Simulation summary

- hydroxylated α-Al2O3(0001) (15.3 bridging OH/nm²), C atom (in C4H10AlO; bonded to 3 H and C; one of 2 alike) of the adsorbed product of the step O-H* + AlMe2(OiPr) → O-AlMe(OiPr)* + CH4, coverage 0.73 per nm²: r2SCAN on r2SCAN+rVV10 geometries (remark: the product may have lower forms) spread of initial-state C 1s binding-energy shifts over like sites (maximum minus minimum) 0.20 eV